- MgTeO4 [Pbcn]: HSE06 theoretical minimum direct energy gap 3.91 eV, bandgap calculated with spin–orbit coupling (SOC) 3.90 eV, theoretical minimum vertical band gap in the presence of SOC 3.92 eV
- CsYCo₂Br₈ [C2/m]: r2SCAN+U+rVV10 shifted to the HSE06 gap direct-transition absorption onset at α = 1 × 10⁴ cm⁻¹ 3.81 eV, theoretical E_onset − E_g 0.05 eV, direct-transition absorption onset at α = 10 × 10⁴ cm⁻¹ 4.33 eV, optical absorption coefficient for vertical transitions at a wavelength of 589 nm 0.00 per μm, photovoltaic efficiency limit of a 0.5 μm film from direct optical transitions 0.1 %